crystal & space group & system & functional & remark & result \\
\hline
Zn_6 cluster supported on a WS$_{2}$ monolayer & - & lowest total energy among the structures sampled, no cluster-surface reaction & r2SCAN+rVV10 & this method missed its lab check; a larger cell may hold a lower, longer shape & energy per atom to break the cluster up completely into isolated adatoms on the surface 0.42 eV; single-atom removal energy, referenced to an isolated adatom on the surface 0.80 eV; E/atom above the bulk metal 1.10 eV; per-atom atomization energy of the supported cluster, to free atoms and the bare surface 0.58 eV; E_4 + E_2 − E$_{N}$ (adsorbed clusters, N the total number of atoms) 0.99 eV; E_3 + E_3 − E$_{N}$ (adsorbed clusters, N the total number of atoms) 0.94 eV \\
CuAl2 & I4/mcm & free-standing 1.1 nm thick (100) film, 11 atomic layers, both faces Al-terminated and cut 1.09 Å above the next Al layer, with 3.5 F atoms/nm² adsorbed in an ordered layer on the top face, 300 K, current along [001] & DFT-r2SCAN & not checked against measurements; partly reconstructed from the ideal cut & ballistic conductance per unit width G/W 12.1 G₀/nm; area-specific ballistic conductance G$_{bal}$/A 0.853 ×10¹⁵ S/m²; ratio of ballistic conductance per cross-sectional area to that of the bulk 0.765; conductivity normalised by its bulk value at the same constant τ 0.595; G$_{bal}$/G$_{bal}$,clean along the same crystal direction 0.910 \\
gaseous MoCl5(OSiMe3) & - & name: pentachloro(trimethylsiloxo)molybdenum & ωB97M-V//ωB97X-D3(BJ) & not checked against measurements; far from the other functionals & vertical electron affinity (VEA) 4.45 eV; adiabatic electron affinity E$_{ea}$ 4.77 eV; VDE of the anion 4.94 eV \\
a single Os adatom on monolayer 1T-ZrS2 & - & - & rev-vdW-DF2 & the same calculation in r2SCAN+rVV10 missed its lab check on barriers & E$_{a}$ for hopping along the fast-diffusion direction 0.720 eV \\
hydrogen-terminated Si$_{0.5}$Ge$_{0.5}$ (100)-(2×1) with singly capped dimer atoms, modified by adding 4.9 × 10¹⁴ cm⁻² of HCl & - & recoil ejection of H from the surface, single trajectory, H bonded to 1 surface Ge atom and 1.98 Å lower than the highest atom, given 3.443 eV of kinetic energy along the outward normal, 1.22 nm² supercell, T = 0 K & r2SCAN molecular dynamics & - & peak magnitude of the restoring force acting on the H recoil 2.87 eV/Å; hydrogen height increase Δh at peak force 0.53 Å; off-normal flight angle at the point of H escape 18 degrees; surface-parallel component of the H kinetic energy at escape 0.02 eV; lattice kinetic energy as the departing H atom clears the slab 0.03 eV; maximum slab-atom displacement d$_{max}$ as the H clears the surface 0.24 Å \\
TiSi & Pnma & Al dissolved, chemical potentials bounded by the elemental phases or spontaneous vacancy formation, competing compounds not considered & RPBE on r2SCAN geometries & not checked against measurements & Ti-rich equilibrium activation enthalpy of interstitial diffusion, with its most stable site as the zero of energy 6.71 eV; Si-rich equilibrium activation enthalpy of interstitial diffusion, with its most stable site as the zero of energy 5.23 eV \\
reaction Ir(hfac)(CO)2(g) + 1/2 N2H4(g) → Ir(s) + 2 CF3CHO(g) + HCN(g) + 2 CO(g) & - & hfac: hexafluoroacetylacetonate & optB88-vdW//rev-vdW-DF2 & this method missed its lab check, putting depositions too far uphill & reaction energy without zero-point or thermal corrections 3.16 eV; reaction free energy ΔG(T = 200 °C, p$_{i}$ = 1 bar for each gas) -0.03 eV; reaction free energy ΔG(T = 300 °C, p$_{i}$ = 1 bar for each gas) -0.62 eV; reaction free energy ΔG(T = 400 °C, p$_{i}$ = 1 bar for each gas) -1.21 eV \\
surface dissociation step H$_{2}$(ad) → 2 H(ad) on ruthenium(0001) with a pre-existing fluorine coverage of 11.8 atoms per nm² & - & surface cell area 1.02 nm² & rev-vdW-DF2 & not checked against measurements & reaction energy with each species adsorbed separately -0.10 eV \\
wurtzite AlN & - & $\mathrm{V_{Al}}$-$\mathrm{Y_{Al}}$, charge 0, spin 3/2, about Cs symmetry, nucleus: Al with 4 N at 1.82 to 1.89 Å, 3.19 Å from the atom with the most spin, mean of 2 alike & PBEsol on HSE06 geometries & - & e²qQ/h of ²⁷Al 4.42 MHz; spin density integrated over the atom's Voronoi cell 0.003 electrons \\
a-Ga-Zn-O (cation ratio Ga:Zn = 1:1) & - & Ga atom (neighbours O at 1.86, 1.89, 2.02 and 2.21 Å; H at 1.59 Å; nearest metal Ga at 2.84 Å; 1.59 Å from the defect) at an O vacancy holding two H (charge 0; as two H on metals; the missing O was bonded to 2 Ga and 1 Zn; nearest metals Ga at 1.8 Å, Ga at 2.1 Å, Zn at 2.1 Å, Ga at 3.5 Å and Zn at 3.7 Å) & HSE06 on r2SCAN geometries & such values missed their lab check; a learned potential made the glass; the sign means little, as η is near 1 & ⁷¹Ga quadrupolar coupling constant C_Q 24.5 MHz; asymmetry parameter η of the electric field gradient tensor 0.90 \\
RuSi & Pm$\bar{3}$m & $\mathrm{Co_{i}}$ & optB86b-vdW on r2SCAN geometries & not checked against measurements; a structure wasn't relaxed in its final electronic state & dissolution energy of Co, referenced to bulk Co 5.20 eV \\
α-Al$_{2}$O$_{3}$ & R$\bar{3}$c & $\mathrm{V_{O}}$-$\mathrm{Hf_{Al}}$, charge -2, spin 1/2, about C1 symmetry, nucleus: Al with 5 O at 1.85 to 2.13 Å, 2.59 Å from the atom with the most spin & DD-PBE0 on HSE06 geometries & the isotropic part lacks core polarization & isotropic ²⁷Al HFCC 59.7 MHz; ²⁷Al dipolar hyperfine coupling b (A$_{∥}$ = a$_{iso}$ + 2b) 6.78 MHz \\